Computed values

According to DFT (PBEsol), CdPtF₆ (P3̄1c) has a lowest zone-centre optic mode frequency (negative when imaginary) of 68.28 cm⁻¹.
At the PET-OMat-S (machine-learned potential) level, PtCuAl₂ (Cmme) shows a lowest zone-centre optic mode frequency (negative when imaginary) of 65.38 cm⁻¹.
According to optB88-vdW, an isolated sheet of Tl₂O has a lowest zone-centre optic mode frequency (negative when imaginary) of 43.78 cm⁻¹.
According to SevenNet-l3i5 (machine-learned potential), Ta₃TiO₈ (I4̄2m) has a lowest zone-centre optic mode frequency (negative when imaginary) of -125.3 cm⁻¹.
According to SevenNet-l3i5 (machine-learned potential), Ti4MoWNi2 (P4/mmm) has a lowest zone-centre optic mode frequency (negative when imaginary) of -35.35 cm⁻¹.
According to MACE-MPA-0 (machine-learned potential), Mg2Cd3S2Te3 (R3m) has a lowest zone-centre optic mode frequency (negative when imaginary) of 21.42 cm⁻¹.
According to PET-MAD-S 1.6 (machine-learned potential), Ba₄BiTe₂I (I4/mmm) has a lowest zone-centre optic mode frequency (negative when imaginary) of 37.27 cm⁻¹.
At the DFT (PBEsol) level, MgGa2S2Se2 (P1) shows a lowest zone-centre optic mode frequency (negative when imaginary) of 86.91 cm⁻¹.
According to DFT (PBEsol), AgPd4Sn (F-43m) has a lowest zone-centre optic mode frequency (negative when imaginary) of -64.84 cm⁻¹.
At the PET-MAD-S 1.6 (machine-learned potential) level, Sr₂Zn₄Ga₃Sn (P4̄m2) shows a lowest zone-centre optic mode frequency (negative when imaginary) of 44.41 cm⁻¹.
At the PET-OMat-S (machine-learned potential) level, Pb₂SeTe (P4/mmm) shows a lowest zone-centre optic mode frequency (negative when imaginary) of -47.14 cm⁻¹.
At the DFT-LDA level, CoSbS₃ (C2/m) shows a lowest zone-centre optic mode frequency (negative when imaginary) of 74.59 cm⁻¹.
At the DFT (PBEsol) level, WIrNi₂ (I4/mmm) shows a lowest zone-centre optic mode frequency (negative when imaginary) of 129.7 cm⁻¹.
At the MACE-MPA-0+D3(BJ) (machine-learned potential) level, Mg₂NaAlSe₄ (I4̄2m) (remark: doubtful: it relaxed to a cell whose proportions differ from the given one's by over 8%) shows a lowest zone-centre optic mode frequency (negative when imaginary) of 67.43 cm⁻¹.
According to DFT (PBEsol), Cs₂TeCl₄Br₂ (I4/mmm) has a lowest zone-centre optic mode frequency (negative when imaginary) of 29.19 cm⁻¹, a direction-averaged optical dielectric constant of 3.664, a n_avg (long-wavelength limit, mean over directions) of 1.914 and an optical birefringence (extraordinary minus ordinary) of 0.099.
At the DFT (PBEsol) level, WZ AlAs (uniaxial strain ε = -2% along [0001]) shows a lowest zone-centre optic mode frequency (negative when imaginary) of 63.65 cm⁻¹, a direction-averaged optical dielectric constant of 9.488 and a n_avg (long-wavelength limit, mean over directions) of 3.080. In the lab, unstrained AlAs (F-43m) shows a refractive index of 3.2 (300 K). In the lab, unstrained AlAs (phase not stated) shows an electronic permittivity of 8.16 (printed as refractive index squared).